r2SCAN+rVV10 shifted to the HSE06 gap run on RbErCdBr6 in #163 finished: long-wavelength refractive index = 1.78, optical dielectric constant = 3.18, real part of the complex refractive index at 589 nm = 1.82, optical birefringence (λ → ∞) = 0.019, Δn at 589 nm = 0.023, Abbe coefficient = 28
r²SCAN run on TlAgSe in #62 finished: electron band mass = 0.28 m₀
r²SCAN run on Cu2Ag5 in I4/mmm finished: Drude plasma frequency = 8.50 eV, √⟨v_F²⟩ = 12.7 ×10⁵ m/s, product of electrical resistivity ρ and carrier mean free path λ = 8.87 ×10⁻¹⁶ Ω m², smallest principal plasma frequency = 8.35 eV, maximum plasma frequency = 8.58 eV, resistivity–mean free path product along the best axis = 8.51 ×10⁻¹⁶ Ω m²
r²SCAN run on K3Cu3P2 in #166 finished: shortest Cu–P distance = 2.23 Å, shortest K–P distance = 3.29 Å, minimum K–K interatomic distance = 3.60 Å
r²SCAN run on Ca2VN3 in #15 finished: slope of Eg versus pressure = 11.9 meV/GPa, calculated band gap volume deformation potential = -1.21 eV, calculated volume deformation potential of the minimum direct band gap = -1.27 eV, inverse volume compressibility = 102 GPa
r²SCAN run on Ag3Zn7Ga2 in #10 finished: Drude plasma frequency = 6.45 eV, √⟨v_F²⟩ = 10.2 ×10⁵ m/s, product of electrical resistivity ρ and carrier mean free path λ = 12.9 ×10⁻¹⁶ Ω m², smallest principal plasma frequency = 6.15 eV, maximum plasma frequency = 6.96 eV, resistivity–mean free path product along the best axis = 10.9 ×10⁻¹⁶ Ω m²
r2SCAN+rVV10 run on Ba4O3 in R-3m finished: ρλ along the worst axis = 64.0 ×10⁻¹⁶ Ω m²
r²SCAN run on TbPaMoO6 in #102 finished: magnitude of the Mo spin magnetic moment with spin-orbit coupling, excluding 4f moments = 1.03 Bohr magnetons, net spin magnetic moment with spin-orbit coupling, excluding 4f moments = 1.99 μB per formula unit
r²SCAN run on Hf2Mn5AlB2 in #127 finished: absolute local spin moment on Hf including SOC = 0.26 Bohr magnetons, absolute local spin moment on B including SOC = 0.18 Bohr magnetons, total spin magnetic moment with spin-orbit coupling = 9.20 μB per formula unit
r²SCAN run on VW5Ir6 in Immm finished: Drude plasma frequency = 6.78 eV, √⟨v_F²⟩ = 7.31 ×10⁵ m/s, product of electrical resistivity ρ and carrier mean free path λ = 8.28 ×10⁻¹⁶ Ω m², smallest principal plasma frequency = 6.28 eV, maximum plasma frequency = 7.33 eV, resistivity–mean free path product along the best axis = 6.89 ×10⁻¹⁶ Ω m²
r²SCAN run on BaRh2Ga5 in #71 finished: Vzz(Ba) = 7.10 ×10²¹ V/m², η of the EFG at Ba = 0.23, absolute value of the nuclear quadrupole coupling constant of barium = 40.5 MHz, highest nuclear quadrupole resonance frequency of barium = 20.4 MHz, Vzz(Rh) = 1.62 ×10²¹ V/m², η of the EFG at Rh = 0.27
r²SCAN run on AuInSn2 in #63 finished: ρλ along the worst axis = 21.0 ×10⁻¹⁶ Ω m²